Computed values

SiO2(101) surface (α-cristobalite) bearing 4.9 OH/nm² as single silanols, reaction O-Mo(NtBu)2(NMe2)* + O → O-Mo(NtBu)2(NMeCH2)* + OH (hydrogen abstraction by a radical; following O-H* + Mo(NtBu)2(NMe2)2 → O-Mo(NtBu)2(NMe2)* + HNMe2; the grafted Mo is bonded to one O of the surface), 1.63 nm² cell / r2SCAN+rVV10 / ZPE contribution to the overall reaction energy, with reactants and products both at infinite separation -0.10 eV
amorphous InGaZnO4, O atom (bonded to 2 In, 1 Ga and 1 Zn; 3.26 Å from the defect) at an O vacancy holding one H (charge -1; as H on metal; the missing O was bonded to 1 In, 1 Ga and 1 Zn; nearest metals In at 1.6 Å, Ga at 1.7 Å, Zn at 2.5 Å, Zn at 2.7 Å and Ga at 3.7 Å) / r2SCAN meta-GGA (remark: such values missed their lab check; a learned potential made the glass; metals trap two of the electrons, and in HSE06 such forms are almost never as stable as charge +1) / C_Q (e²qQ/h) of ¹⁷O 3.76 MHz / EFG tensor asymmetry 0.68
bond scission of adsorbed RuO(CH2CHCHCH2) that gives Ru(CH2CHCHCH2)* and O* on ruthenium (10-15) / rev-vdW-DF2 / stretched Ru-O bond length in the TS geometry (bond breaking) 2.38 Å / modulus of the imaginary harmonic frequency of the transition structure on a rigid slab 135 cm-1 / q_ads(TS), net Bader charge -1.11 e / ZPE(TS) − ZPE(reactant state) -0.03 eV
unsupported (011) nanosheet comprising 8 cationic layers of orthorhombic Pca21-HfO2, polar axis c, with 3 × (O replaced by NH) on each face per 37 Å² cell / HSE06 on r2SCAN+rVV10 geometries (remark: not checked against measurements; includes the effect of the field from its faces' net charge; rough, as the bare film leaves this phase) / total-energy change per substitution of NH for O on the bare film, with uptake of NH3 and release of H2O (negative when energetically favoured) 1.223 eV
ZrO2 in the tetragonal P42/nmc structure with Sc replacing 6.25% of the cations, charge-balanced by vacancies on 1.56% of the O sites, stress-free, one quasi-random Zr30Sc2O63 cell / HSE06 hybrid DFT (remark: not checked against measurements) / shortest cell edge in the pseudocubic setting 5.073 Å / intermediate axis length of the pseudocubic unit cell 5.073 Å / maximum pseudocubic lattice parameter 5.175 Å
CH3N on Mo(110) / rev-vdW-DF2 / minimum adsorbate–surface N–Mo distance 2.08 Å / intra-adsorbate C–H bond length 1.10 Å / intra-adsorbate C–N bond length 1.47 Å
bare Cu(111) slab, reaction HfCp(NMe2)3 → Hf(C5H5)(NMe2)2* + NMe2* (HfCp(NMe2)3 = (cyclopentadienyl)tris(dimethylamido)hafnium) at a full inhibitor layer of acetic acid (bound by AcOH → C2H3O2* + ½ H2; 6.7 per nm²), less one molecule per cell,, 1.48 nm² cell / optB88-vdW//r2SCAN+rVV10 (remark: not checked against measurements; a surface atom is drawn up, over an unknown barrier; from a constrained structure, not a true saddle; the inhibitors move aside, over an unknown barrier) / energy of the transition state with respect to the separated reactants 0.25 eV / activation energy E_a referenced to the adsorbed state 1.12 eV / inhibitor-induced shift in transition-state energy (inhibited minus uninhibited surface, each at its best site) 0.65 eV
NH2/NH-terminated β-Si3N4(0001) (6.0 NH2 nm⁻², 6.0 NH nm⁻²), reaction N-AlMe(OiPr)* + NH3 → N-Al(NH2)(OiPr)* + CH4 (co-reactant's ligand exchange; following N-H* + AlMe2(OiPr) → N-AlMe(OiPr)* + CH4; the grafted Al is bonded to one N and two NH2 of the surface), 1.50 nm² cell / ωB97M-V//r2SCAN+rVV10 with a CCSD(T) cluster correction (remark: not checked against measurements) / adsorption energy prior to reaction, negative for binding -0.35 eV / reaction energy ΔE, separated reactants → separated products -0.89 eV / energy of the adsorbed products relative to the separated reactants, before desorption -1.05 eV / product desorption energy 0.17 eV
Sb-for-Sn substitution in a freestanding 1T-phase SnSe2 monolayer / rev-vdW-DF2 (remark: a lower bound, as the guest's own compounds aren't counted; not checked against measurements) / E_f(q = 0), Sn-rich, μ_Sb = μ(solid Sb) 0.71 eV / E_f(q = 0), Se-rich, μ_Sb = μ(solid Sb) -0.10 eV
amorphous TiO2 with 4.1×10¹⁴ OH/cm², MoOF4 adsorbed, 1.46 nm² cell / transition-state theory on optB88-vdW//r2SCAN+rVV10 (remark: not checked against measurements; one patch of a glass that a learned potential made) / Arrhenius activation energy E_a,des for desorption of the intact molecule, T = 250 °C 1.18 eV / 150 °C rate constant for desorption as the intact molecule, as log10(k/s⁻¹) 4.1 / 250 °C rate constant for desorption as the intact molecule, as log10(k/s⁻¹) 6.8 / 350 °C rate constant for desorption as the intact molecule, as log10(k/s⁻¹) 8.6 / 450 °C rate constant for desorption as the intact molecule, as log10(k/s⁻¹) 9.9